## Ba2LaFe3O9 in P-3m1, trigonal
r2SCAN+U results
electrons per atom (filled shells, Ba 5p): 5.9
band centre from the valence band top (filled shells, Ba 5p): -10.16 eV
electrons per atom (filled shells, La 5d): 1.1
band centre from the valence band top (filled shells, La 5d): -2.66 eV
electrons per atom (filled shells, La 4f): 0.2
band centre from the valence band top (filled shells, La 4f): -1.72 eV